Within r²SCAN, the 24 In atoms in amorphous InGaZnO4 quenched at 270 K/ps (melt-quench model no. 3, without defects) (remark: not checked against measurements; a learned potential made the glass) is found to have an atom-to-atom spread (1σ) of the initial-state In 1s shift of 0.33 eV, a lowest In 1s binding energy relative to the mean over In atoms (initial state) of -0.93 eV and a highest initial-state In 1s binding energy minus the mean for the same atoms of 0.49 eV.
The 12 In atoms in non-crystalline In–Ga–Zn oxide with [In]:[Ga]:[Zn] = 1:1:4 (melt-quench model no. 3, without defects) was studied in r²SCAN (remark: not checked against measurements; a learned potential made the glass), where its atom-to-atom spread (1σ) of the initial-state In 1s shift equals 0.27 eV, its lowest In 1s binding energy relative to the mean over In atoms (initial state) equals -0.59 eV and its highest initial-state In 1s binding energy minus the mean for the same atoms equals 0.40 eV.